Simulation summary

With BEEF-vdW, we obtain for AgGa$_{2}$AsSe$_{2}$ in I-4m2, no. 119 a formation energy of -0.40 eV/atom.
With r²SCAN+D3(BJ), we obtain for LiGaSbH in P3m1 (remark: doubtful: it includes the strain energy of another functional's geometry) a formation energy of -0.22 eV/atom.
With optPBE-vdW, we obtain for Ag$_{2}$TlPBr$_{6}$ in R-3, no. 148 a formation energy of -0.62 eV/atom.
With PBEsol, we obtain for YZnSbO in R-3m, no. 166 a formation energy of -1.64 eV/atom.
With r2SCAN, we obtain for ordered In$_{0.8}$Al$_{0.2}$Sb$_{0.2}$P$_{0.8}$ in Imm2, no. 44 a formation energy of -0.37 eV/atom.
Calculations on ScKF$_{4}$ in P4/mmm, no. 123 with SevenNet-0 (machine-learned potential) yield a formation energy of -3.49 eV/atom.
Calculations on CaOCl in C2/m with RPA@r²SCAN yield a formation energy of -2.44 eV/atom.
Calculations on stannite Cu2HgSnSe4 in I-42m with r2SCAN yield a formation energy of -0.33 eV/atom.
Calculations on Sc$_{3}$C$_{2}$ in R-3c, no. 167 with PET-OMAD-S (machine-learned potential) yield a formation energy of -0.49 eV/atom.
Calculations on FeNiPt8 in P2/m with HSE06 (remark: doubtful) yield a formation energy of -0.24 eV/atom.
With PBEsol+SOC, we obtain for TiCu2Ir in Fm-3m a formation energy of -0.15 eV/atom.
Calculations on ordered Cd$_{0.75}$Zn$_{0.25}$Se$_{0.75}$Te$_{0.25}$ in Pm, no. 6 with PBEsol yield a formation energy of -0.53 eV/atom.
With HSE06, we obtain for HfMoSi in Fmmm, no. 69 a formation energy of -0.49 eV/atom.
Calculations on Ga$_{4}$Al$_{3}$Sb$_{4}$As$_{3}$ in R3m, no. 160 with HSE06 (remark: doubtful: it includes the strain energy of another functional's geometry) yield a formation energy of -0.36 eV/atom.
With rVV10, we obtain for Ti$_{3}$S$_{2}$O$_{4}$ in C2/m, no. 12 a formation energy of -2.51 eV/atom.
With r2SCAN, we obtain for LuSc$_{2}$Sn$_{3}$O$_{6}$ in C2/m, no. 12 a formation energy of -2.63 eV/atom.